Q: What does DFT (PBEsol) give for Li8SO3 in #221 (remark: doubtful: the cell and its end members may not have kept one structure)?
A: The mixing enthalpy with respect to Fm-3m Li2O and Fm-3m Li2S is 110.6 meV/atom.